{"compound": "HfPtS4", "space_group": "C2/m", "system": "V_Pt⁰, 36 atoms/cell", "method": "r2SCAN+D3(BJ)", "mean outward shift of the defect site's first shell of neighbours [Å]": 0.094, "largest shift of a host atom [Å]": 0.329}
{"compound": "CdHgSSe", "space_group": "R3m", "system": "Hg_Cd⁰, 28 atoms/cell", "method": "DFT-PBEsol", "mean outward shift of the defect site's first shell of neighbours [Å]": 0.019, "largest shift of a host atom [Å]": 0.028}
{"compound": "Ni7Sn4", "space_group": "P-6m2", "system": "V_Sn⁰ (8-fold site), 33 atoms/cell", "method": "DFT-PBE", "mean outward shift of the defect site's first shell of neighbours [Å]": 0.093, "largest shift of a host atom [Å]": 0.132}
{"compound": "W2MoS6", "space_group": "Cm", "system": "V_S⁰ (site 5 of 6), 27 atoms/cell", "method": "PBE+D3(BJ)", "mean outward shift of the defect site's first shell of neighbours [Å]": -0.014, "largest shift of a host atom [Å]": 0.068}
{"compound": "Ni3Au2Cd3", "space_group": "Pmmm", "system": "V_Au⁰ (next to 4 Cd and 8 Ni), 32 atoms/cell", "method": "DFT-PBE", "mean outward shift of the defect site's first shell of neighbours [Å]": -0.050, "largest shift of a host atom [Å]": 0.413}
{"compound": "δ-hafnium mononitride", "system": "V_Hf⁰, 54 atoms/cell", "method": "DFT-r2SCAN", "mean outward shift of the defect site's first shell of neighbours [Å]": 0.083, "largest shift of a host atom [Å]": 0.083}
{"compound": "PtPdTe2Se2", "space_group": "Pm", "system": "Se_Pd⁰, 24 atoms/cell", "method": "DFT-PBEsol", "mean outward shift of the defect site's first shell of neighbours [Å]": 0.172, "largest shift of a host atom [Å]": 0.285}
{"compound": "ordered Al0.25In0.75P", "space_group": "P-43m", "system": "V_Al⁰, 32 atoms/cell", "method": "DFT-PBE", "mean outward shift of the defect site's first shell of neighbours [Å]": -0.065, "largest shift of a host atom [Å]": 0.065}
{"compound": "Ge2Si", "space_group": "P3m1", "system": "Si_Ge⁰ (next to 3 Ge and 1 Si), biaxial ε∥ = +4.5% in (0001) ({111} in cubic indices), 24 atoms/cell", "method": "DFT-PBEsol", "mean outward shift of the defect site's first shell of neighbours [Å]": -0.036, "largest shift of a host atom [Å]": 0.040}
{"compound": "Si4Ge3C", "space_group": "P-43m", "system": "neutral C-on-Ge antisite, 32-atom cell", "method": "DFT-PBE", "mean outward shift of the defect site's first shell of neighbours [Å]": -0.368, "largest shift of a host atom [Å]": 0.373}
{"compound": "HfSn3S7Se", "space_group": "P3m1", "system": "neutral Se-on-S antisite (site 4 of 7), 36-atom cell", "method": "PBE+D3(BJ)", "mean outward shift of the defect site's first shell of neighbours [Å]": 0.037, "largest shift of a host atom [Å]": 0.041}
{"compound": "SnHf3O8", "space_group": "P3m1", "system": "V_O⁰ (site 4 of 4), 36 atoms/cell", "method": "DFT (LDA)", "mean outward shift of the defect site's first shell of neighbours [Å]": -0.340, "largest shift of a host atom [Å]": 0.446}